Computed values

Task: estimate the LDA result for B2 ScZn (110) (slab thickness = 11.7 Å).
Answer: N(E) within ~0.2 eV of E_F 1.031 states/eV per atom

Task: estimate the PBEsol result for the (10-10) surface of La3RhPt2Sn3 in P-62m (6.6 Å film).
Answer: N(E) within ~0.2 eV of E_F 0.785 states/eV per atom

Task: estimate the HISS result for Ti2VCN2 (110) in I4/mmm (slab thickness = 8.3 Å).
Answer: N(E) within ~0.2 eV of E_F 0.306 states/eV per atom

Task: estimate the r²SCAN result for intermetallic TaNb4Mn5 (101) in P4/mmm (slab thickness = 11.9 Å).
Answer: N(E) within ~0.2 eV of E_F 0.584 states/eV per atom

Q: What does v2-sregTM give for intermetallic Mg3Y3AuCu2 (10-10) in P-62m (slab thickness = 6.4 Å)?
A: The N(E) within ~0.2 eV of E_F is 1.035 states/eV per atom.

Task: estimate the PBEsol result for Ti3IrRh2 in P4/mmm.
Answer: N(E) within ~0.2 eV of E_F 1.147 states/eV per atom, modulus of rigidity (Hill average) 67.01 GPa, aggregate Young's modulus Y (VRH) 182.7 GPa, elastic constant C11 344.3 GPa, elastic constant C12 145.4 GPa and elastic constant C13 177.9 GPa

Task: estimate the HSE06 result for a slab cut parallel to the (001) plane of MnAl2Ge (manganese aluminum germanide) (around 8 Å in thickness, indices relative to the ordered structure's axes).
Answer: N(E) within ~0.2 eV of E_F 0.342 states/eV per atom and maximum local spin moment 3.034 μB

Task: estimate the r²SCAN+rVV10 result for intermetallic Cu2Sn3 (0001) in P63/mmc (slab thickness = 18.8 Å).
Answer: N(E) within ~0.2 eV of E_F 0.340 states/eV per atom

Q: What does PBEsol give for a slab cut parallel to the (001) plane of intermetallic Pt3AgCu8 (t_film ≈ 13 Å, surface ∥ parent {111}_cubic, outermost Cu → Ir) (remark: doubtful: the cells may differ in a second way, such as a distortion that only some of them made, so their differences needn't come from the stated change)?
A: The N(E) within ~0.2 eV of E_F is 0.702 states/eV per atom.

Task: estimate the HSE12s result for intermetallic SrAg2Al2 (110) in P4/nmm (slab thickness = 8.8 Å).
Answer: N(E) within ~0.2 eV of E_F 0.456 states/eV per atom

Q: What does LDA give for intermetallic Ti4CoSn (101) in P4/mcc (slab thickness = 4.0 Å)?
A: The N(E) within ~0.2 eV of E_F is 1.558 states/eV per atom.

Task: estimate the LDA result for intermetallic SrIr2In2 (100) in I4/mmm (slab thickness = 4.5 Å) (remark: doubtful).
Answer: N(E) within ~0.2 eV of E_F 0.631 states/eV per atom

Q: What does LDA give for intermetallic V2CoPd (110) in P4/mmm (slab thickness = 7.4 Å)?
A: The N(E) within ~0.2 eV of E_F is 1.165 states/eV per atom.

Q: What does PBEsol give for the (001) surface of PuTe2 in P4/nmm (8.7 Å film)?
A: The N(E) within ~0.2 eV of E_F is 2.182 states/eV per atom, the DOS spin polarization near E_F is 93.56 % and the maximum local spin moment is 5.070 μB.

Task: estimate the r²SCAN result for intermetallic FeZn2 (001) in Cmcm (slab thickness = 8.4 Å).
Answer: N(E) within ~0.2 eV of E_F 0.526 states/eV per atom, DOS spin polarization near E_F -44.96 % and maximum local spin moment 3.016 μB

Task: estimate the HSE06 result for Ta4CN (010) in C2/m (slab thickness = 9.3 Å).
Answer: N(E) within ~0.2 eV of E_F 0.389 states/eV per atom

Q: What does mTASK give for the (110) surface of TiPtCuAl in F-43m (6.5 Å film)?
A: The N(E) within ~0.2 eV of E_F is 0.524 states/eV per atom.

Task: estimate the HSE06 result for a (110) film of W2PtPd3 (about 9 Å thick (on the ordered crystal's own axes), with Cu for the outermost Pd).
Answer: N(E) within ~0.2 eV of E_F 0.352 states/eV per atom

Q: What does rMS-RPBEl give for UCuSb2 in P4/nmm?
A: The N(E) within ~0.2 eV of E_F is 1.895 states/eV per atom, the DOS spin polarization near E_F is 85.81 % and the maximum local spin moment is 2.247 μB.

Task: estimate the HSEsol result for intermetallic MgAgBi in F-43m.
Answer: N(E) within ~0.2 eV of E_F 0.168 states/eV per atom and mean Fermi speed 8.809 10⁵ m/s

Q: What does PBEsol give for Au2Sn3 in R-3c?
A: The N(E) within ~0.2 eV of E_F is 0.421 states/eV per atom.

Task: estimate the PBEsol result for the (100) face of Ti5Si (titanium silicide) in Cmmm (slab thickness = 5.9 Å).
Answer: N(E) within ~0.2 eV of E_F 1.427 states/eV per atom

When UIr2Si2 (P4/nmm) is measured, the ordered moment is 0.1 μB (CaBe2Ge2 type, for U, neutron diffraction).
Task: estimate the rVV10 result for UIr2Si2 (uranium iridium silicide) in P4/nmm (remark: not the ground state).
Answer: N(E) within ~0.2 eV of E_F 1.323 states/eV per atom, DOS spin polarization near E_F 64.84 % and maximum local spin moment 1.213 μB

Q: What does HSE06 give for intermetallic Mg2Au4CuSn (10-10) in R-3m (slab thickness = 5.3 Å) (remark: doubtful)?
A: The N(E) within ~0.2 eV of E_F is 0.297 states/eV per atom.